DFT results

With DFT-r2SCAN, we obtain for an O atom (bonded to 1 In, 1 Ga and 1 Zn; 2.90 Å from the defect) at an O vacancy holding one H (charge +1; as H on metal; the missing O was bonded to 1 In and 2 Zn; nearest metals Zn at 1.8 Å, In at 2.0 Å, Zn at 3.0 Å, Zn at 3.1 Å and Ga at 3.1 Å) in amorphous multicomponent oxide with In, Ga and Zn cations in a mole ratio of 1:1:4 (remark: not checked against measurements; a learned potential made the glass; without the cell's charged background, about 0.2 eV higher per unit of positive charge; with the core hole its sign may differ) an initial-state O 1s binding-energy shift (relative to its element's mean in the defect-free film) of -0.38 eV and an initial-state O 1s binding-energy shift (relative to the same atom without the defect) of 0.07 eV.
With r2SCAN+rVV10, we obtain for Si0.5Ge0.5(100)-(2×1), with one H on each dimer atom, after adsorbing 2.4 HCl per nm² (1.23 nm² cell) (remark: a rebuilt layer, which a real surface needn't reach; one random arrangement of the alloy; this method missed its lab check on level shifts) a highest occupied level of the slab (relative to vacuum) of -5.40 eV and a lowest unoccupied level of the slab (relative to vacuum) of -3.79 eV.
With r2SCAN + T-matrix, we obtain for a Ba_Si center in 4H-SiC (4H, Si(k) site, q = -2) (remark: not checked against measurements; the defect's scattering is probably a little low; a weak resonance can come from the cell's size) a resonant phonon-scattering frequency of 3.0 THz.
With transition-state theory on ωB97M-V//r2SCAN+rVV10, we obtain for the etch step (*Si)SiF3 → *SiF + SiF2(g) (SiF2 leaving; once the site has reacted with 2 HF) on Si(100)-(2×1), with one H on each dimer atom (1.18 nm² cell) (remark: r2SCAN+rVV10 missed its lab check on barriers) a log10 of the rate constant of crossing the barrier in s⁻¹ (25 °C) of -21.7, a log10 of the rate constant of crossing the barrier in s⁻¹ (250 °C) of -6.5 and a log10 of the rate constant of crossing the barrier in s⁻¹ (600 °C) of 1.5.
With r2SCAN+rVV10, we obtain for the reaction Sb(CH3)3(g) → Sb(CH3)2* + CH3* (dissociative adsorption) at two bonded surface atoms (bare Ge and bare Ge) on otherwise H-passivated Ge(110) surface (1.36 nm² simulation cell) a zero-point correction to the activation barrier (from the adsorbed state) of -0.04 eV, a zero-point correction to the transition-state energy (relative to the separated reactants) of -0.01 eV, a zero-point correction to the adsorption energy before reaction of 0.03 eV and a zero-point correction to the reaction energy (from the separated reactants to the product) of 0.02 eV.
Calculations on the formation of neutral [Ga(C₄H₃O₆)(H₂O)₃] plus H₂O and H⁺ from the [Ga(C₄H₄O₆)(H₂O)₄]⁺ cation in water (ligand, in any protonation state: L-tartrate) with PBE0-D3(BJ)/SMD//B3LYP-D4 with 12 explicit outer waters (remark: the same calculation in ωB97M-V/SMD missed its lab check; the method's mean absolute error on like measurements is 2.2 log units) yield a pKa at 25 °C of 0.5.
With ωB97M-V//r2SCAN+rVV10, we obtain for the reaction Ga(HCOO)* + HCOOH(g) → Ga(HCOO)2* + H* (on O) at a top Ga atom (originally bonded to 3 O) on bare β-Ga2O3(010) (1.37 nm² cell) (remark: not checked against measurements; a state may be metastable; the surface is metastable, as it has a lower form) a reaction energy of the ligand's uptake of -2.91 eV.
Calculations on a Pdᵢ center in α-Si₃N₄ with r2SCAN with HSE06 band edges (remark: a lower state may be missing; a charge may not be stable; a further charge may be stable; the carriers may be the host's own) yield a lowest stable charge of -4 e.
With optB88-vdW//rev-vdW-DF2, we obtain for the reaction SiC* → C* + Si* on Si-terminated TaSi2(10-12) (remark: the same calculation in rev-vdW-DF2 missed its lab check; the saddle has no imaginary mode on a rigid slab; the surface itself rearranges) an activation barrier from the adsorbed reactant of 1.18 eV.
With r2SCAN-D4//ωB97X-D3(BJ), we obtain for the reactant complex of the gas-phase ligand exchange RhCp(CO)2 + AlCl3 → RhCl(CO)2 + AlCpCl2 (calculated as a singlet) (remark: not checked against measurements) an enthalpy at 298 K relative to the separated reactants of -102.0 kJ/mol.
With rev-vdW-DF2, we obtain for C adsorbed on Si-terminated PtSi(011) (axes b < a < c, 1.3 C atoms/nm², most stable site) a height of C above the clean surface's top atoms of 0.58 Å, a distance from C to the nearest Si of 1.82 Å and a Bader charge of C of -1.59 e.
Calculations on interstitial Mo in Al5Mo (space group R-3c) with RPBE + defect scattering theory (remark: not checked against measurements; a host atom left its site as it relaxed; may depend on the cell's size) yield a residual resistivity in the dilute limit (averaged over directions) of 63.0 μΩ cm per at.%.
With PBEsol ΔSCF on r2SCAN+rVV10 geometries, we obtain for a surface Al atom (bonded to 2 F and 2 O; 2.4 Å below the surface's top heavy atom) of amorphous Al₂O₃ bearing 7.2 fluorine atoms per square nanometer (remark: its lab check passed, but had no case like this; one small patch, and a learned potential made the glass; the surface is metastable, as it has a lower form; its calibration, in a metal, may not carry over) a core-level Al 2p3/2 binding energy (from the vacuum level, calibrated to one measured line) of 81.66 eV.
Calculations on Br(ads) on bare RuAl(110), atomic adsorption (coverage of 1.00 nm⁻²) with r2SCAN+rVV10 yield a net Bader charge on the adsorbate of -0.44 e, a work function change on adsorption of 0.07 eV and a magnitude of the adsorbate's Hirshfeld spin moment of 0.00 μB.
With rev-vdW-DF2, we obtain for Cu(iPr-amd) adsorbed on Al-terminated θ-CuAl2(001) precovered with 6.6 CH3 per nm² (1.83 nm² cell, iPr-amd: N,N'-diisopropylacetamidinate) (remark: this method missed its lab check on clean surfaces; the surface itself rearranges; the layer rearranges into a higher form than its reference, and a lower one may exist) an adsorption energy (negative if bound) of -3.27 eV and a change in adsorption energy from the clean surface (positive if weaker) of 1.04 eV.
Calculations on the reaction of adsorbed cyclo[C(CHCH)CCCHCHCH] with adsorbed O to adsorbed cyclo[C(CHC)CCCHCHCH] and OH on Mo(321) with rev-vdW-DF2 (remark: not checked against measurements) yield a reaction energy (each species adsorbed separately) of 0.28 eV.
Calculations on the gas-phase dissociation Cu(acac)(OH2) → Cu(acac) + H2O (acac: acetylacetonato) with ωB97M-V//ωB97X-D3(BJ) (remark: not checked against measurements) yield a bond dissociation energy at 0 K of 0.67 eV.
Calculations on silver incorporated at one Si lattice site 6.1 Å beneath the CoSi₂(111) surface (Si-terminated) with RPBE on rescaled rev-vdW-DF2 geometries (remark: the same calculation in rev-vdW-DF2 missed its lab check on pure metals; the thin clean slab is slightly more stable with its upper planes slid) yield a substitution energy (Ag taken from solid Ag, Si returned to solid Si) of 2.21 eV.
Calculations on dissociative electron capture by gaseous RuO₂I to give RuOI⁻ and atomic oxygen with r2SCAN-D4//ωB97X-D3(BJ) (remark: not checked against measurements) yield a thermochemical threshold energy at 0 K of 2.94 eV.
Calculations on the uncharged aqueous species [Co(C₆H₅O₇)(H₂O)₃] (octahedral, singlet, ligand bound by 1 alcohol O and 2 carboxyl O, protonated at carboxyl O; ligand, in any protonation state: citrate) with B3LYP-D4/C-PCM with no outer waters yield a O-H bond length of the most positive H of 0.973 Å, a zero-point energy of 519.6 kJ/mol and a coordination number of Co of 6.
Calculations on the gas-phase reaction Hf(CH3O)3Cp + Si(NH2)4 → Hf(NHSi(NH2)3)(CH3O)2Cp + CH3OH (second reactant: a molecular model of an amino group; surface modeled: silicon nitride) with ωB97M-V//ωB97X-D3(BJ) (remark: not checked against measurements; the saddle lies below the separated products; another of the model's groups binds in the highest saddle, which may lie too low) yield an activation enthalpy at 298 K (from separated reactants, singlet path) of -8.2 kJ/mol.
With PBEsol ΔSCF on r2SCAN+rVV10 geometries, we obtain for an N atom (bonded to N, and to Ru of the surface) of intact adsorbed N2 on clean Ru(0001) surface (surface coverage 0.99 nm⁻²) (remark: not checked against measurements) a core-level N 1s binding-energy shift (relative to N bonded to N in gaseous N2, after adding the adsorbate-free surface's work function) of -4.42 eV.
With LAK on r2SCAN geometries, we obtain for a Zn atom (bonded to 4 O; 3.57 Å from the defect) at an O vacancy holding one H (charge +1; as H on metal; the missing O was bonded to 2 Ga and 1 Zn; nearest metals Ga at 1.9 Å, Zn at 1.9 Å, Ga at 2.4 Å, Ga at 3.7 Å and Zn at 3.9 Å) in amorphous multicomponent oxide with In, Ga and Zn cations in a mole ratio of 1:3:2 (remark: such values missed their lab check; a learned potential made the glass) a quadrupole coupling C_Q of ⁶⁷Zn of -15.0 MHz.
With HSE06 on r2SCAN geometries, we obtain for a Ga atom (bonded to 4 O at 1.81 to 1.90 Å) (the lower in coupling of 2 such) in amorphous InGaZnO4 (defect-free, quenched sample 5) (remark: such values missed their lab check; a learned potential made the glass) a quadrupole coupling C_Q of ⁷¹Ga of -14.1 MHz.
With HSE06 on r2SCAN geometries, we obtain for a Ga atom (bonded to 5 O; to 4 O without the defect; 3.40 Å from the defect) at interstitial H (charge -1; as H on metal; nearest metals Ga at 1.6 Å, Ga at 2.5 Å, In at 2.7 Å, Ga at 2.9 Å and Ga at 3.4 Å) in amorphous In-Ga-Zn oxide (In:Ga:Zn = 1:4:1) (remark: such values missed their lab check; a learned potential made the glass; usually not the lowest form at this charge) a quadrupole coupling C_Q of ⁷¹Ga of 12.7 MHz.
Calculations on vacancy-compensated Zn-doped zinc-blende Al₀.₆₇Sc₀.₃₃N (18.8% of cation sites substituted, 6.25% of N sites vacant) (fully relaxed, single Al₂₃Sc₁₆Zn₉N₄₅ SQS) with HSE06 on r2SCAN+rVV10 geometries (remark: not checked against measurements) yield a highest filled level relative to the wurtzite phase's (aligned at the anions) of -0.12 eV and a lowest empty level relative to the wurtzite phase's (aligned at the anions) of -0.10 eV.
Calculations on the gas-phase dissociative electron attachment e⁻ + iPrNH2 → CH3CHNH2⁻ + CH3 (parent molecule: isopropylamine) with ωB97M-V//ωB97X-D3(BJ) (remark: not checked against measurements) yield a thermochemical threshold energy at 0 K of 3.98 eV.
Calculations on the reaction Rh(acac)(CO)2* → Rh(CH3C(O)CHC(CH2)O)(CO)2* + H* on Si-terminated MnP-type RhSi(011) (axes b < a < c) (acac: acetylacetonate) with RPBE//rev-vdW-DF2 yield an activation barrier from the adsorbed reactant of 0.32 eV and an energy of the transition state relative to the gas-phase reactant of -0.59 eV.
Calculations on Li-Ga co-doped wurtzite ZnO with 4.17% Li and 4.17% Ga on the cation sites (fully relaxed, single Zn₄₄Li₂Ga₂O₄₈ SQS, single domain) with DFT-r2SCAN (remark: the same calculation in r2SCAN+rVV10 missed its lab check) yield a piezoelectric constant d33 of 11.6 pm/V, a piezoelectric constant d31 of -5.7 pm/V, a piezoelectric constant d15 of -12.6 pm/V and a piezoelectric constant d33,f of a clamped film (along c) of 5.92 pm/V.
With rev-vdW-DF2, we obtain for the reaction 3 Ir(CH2CHCH2)(CO)3(g) + SiHCl3(g) + 5/2 H2(g) → Ir3Si(s) + 3 CH3CHCH2(g) + 9 CO(g) + 3 HCl(g) (remark: this method missed its lab check, putting depositions too far uphill) an electronic reaction energy of 4.93 eV, a reaction free energy with each gas at 1 bar (200 °C) of -1.30 eV, a reaction free energy with each gas at 1 bar (300 °C) of -2.54 eV and a reaction free energy with each gas at 1 bar (400 °C) of -3.75 eV.
Calculations on single Mn adatom on freestanding single-layer h-BN with an B-centred tetravacancy (central B and its three neighbours removed) with RPBE on r2SCAN+rVV10 geometries (remark: the same calculation in r2SCAN+rVV10 missed its lab check) yield a binding energy (at its deepest site, against the free atom, positive if bound) of 1.06 eV and an energy relative to an adatom on the pristine sheet (at its deepest site) of -1.13 eV.
With ωB97M-V//ωB97X-D3(BJ), we obtain for the gas-phase dissociation AuCl(C2H4)⁺ → AuCl⁺ + C2H4 (remark: not checked against measurements) a dissociation energy at 0 K of 2.63 eV.